At the rev-vdW-DF2 level, the surface reaction SiH₃N(C(CH₃)(NCH₃))(CH₃)(ads) → SiH₂N(C(CH₃)(NCH₃))(CH₃)(ads) + H(ads) on Ru(101̄1) (remark: this method missed its lab check; it probably has a faster way to split; no saddle, as the path falls straight to the products; a reactant or product has no intact minimum) shows a top of the proposed energy profile, with the gas-phase reactant as the zero of energy of -3.96 eV.